Simulation summary

Ti2PtAl3 (Cmmm), (010) surface, 12.0 Å film; r²SCAN+SOC; electron work function 4.11 eV
Y6As5Bi (C2/m), (010) surface, 12.4 Å film; DFT (PBEsol); electron work function 3.66 eV
Zr2AuAg (P4/mmm), (110) surface, 6.5 Å film; DFT (r2SCAN); electron work function 3.75 eV
Nb3Ru, thin (010)-oriented layer, about 9 Å thick ({110} on the underlying cubic axes), with V for the outermost Nb; SG4; electron work function 4.27 eV
La2Pd6Al, (10-10) film, about 10 Å thick (on the ordered crystal's own axes), with Y for the outermost La; DFT (PBEsol); electron work function 3.76 eV
Au4CuGa (Cmmm), (100) surface, 8.3 Å film; HISS+SOC; electron work function 4.85 eV
Pt2GeSn (Pmmn), (100) surface, 7.9 Å film; DFT-LDA; electron work function 4.93 eV
AsP, Ge_{As} center in a sheet, 25% Ge; HSEsol; electron work function 5.35 eV
ScCuIn (P-62m), (10-10) surface, 12.7 Å film; r²SCAN+SOC; electron work function 3.77 eV
Ta4AuC2As (P-6m2), (11-20) surface, 6.5 Å film; DFT (PBEsol); electron work function 4.06 eV
Ti3Mo2Pt (Cmmm), (010) surface, 19.9 Å film; DFT (PBEsol); electron work function 4.38 eV
HfTiNbPd (P4mm), (110) surface, 4.6 Å film; r²SCAN+D3(BJ)-ATM; electron work function 3.97 eV
La3Fe2N3P2 (I4/mmm), (100) surface, 7.5 Å film; hybrid DFT (HSE06); electron work function 2.72 eV
MoAl (Fd-3m), (110) surface, 6.5 Å film; r²SCAN+D3(BJ)-ATM; electron work function 4.53 eV
Pd5Zn (P-62m), (10-10) surface, 4.1 Å film; DFT (PBEsol); electron work function 4.70 eV
CeFe2P2 (I4/mmm), (100) surface, 7.6 Å film; DFT (PBEsol); electron work function 4.14 eV
TiNi2Cu (Pmmn), (100) surface, 6.3 Å film; HSE12s; electron work function 4.35 eV
ZrTa2C3 (C2/c), (010) surface, 4.8 Å film; DFT (r2SCAN); electron work function 3.39 eV
Ta4PtNi, thin (101)-oriented layer, about 8 Å thick; BEEF-vdW; electron work function 4.55 eV
AgIn3 (P-6m2), (11-20) surface, 9.7 Å film; SCAN+rVV10 (remark: doubtful: the cells may differ in a second way, such as a distortion that only some of them made, so their differences needn't come from the stated change); electron work function 4.11 eV
VWCr2 (Fm-3m), (110) surface, 6.2 Å film; DFT (PBEsol); electron work function 4.92 eV
Fe5Co6Si (Immm), (001) surface, 5.9 Å film; PBEsol+SOC; electron work function 5.03 eV
TiV6Mo5, thin (010)-oriented layer, about 13 Å thick ({110} on the underlying cubic axes), with W for the outermost V; hybrid DFT (HSE06); electron work function 5.00 eV
Hf2CSn (R3m), (11-20) surface, 6.6 Å film; DFT (PBEsol); electron work function 3.60 eV
CaNi4Sb2 (I4/mcm), (101) surface, 13.5 Å film; DFT (r2SCAN); electron work function 3.92 eV
Fe3SnGe (R-3m), (10-11) surface, 4.2 Å film; DFT (PBEsol); electron work function 4.64 eV
Fe4Pt2Pd3 (C2/m), (100) surface, 16.0 Å film; DFT (PBEsol); electron work function 4.68 eV
delta-Pd2Al3, (10-10) surface, 14.6 Å film; hybrid DFT (HSE06); electron work function 4.49 eV
CaLaRh4In2 (P-6m2), (11-20) surface, 6.8 Å film; hybrid DFT (HSE06); electron work function 3.50 eV
MoRu2 (P6_3/mmc), (0001) surface, 19.6 Å film; DFT (PBEsol); electron work function 4.73 eV
BaPd2InGe (P4/nmm), (100) surface, 6.7 Å film; hybrid DFT (HSE06); electron work function 3.37 eV
Zr6C2N (P4_2/mnm), (001) surface, 10.0 Å film; HISS; electron work function 3.09 eV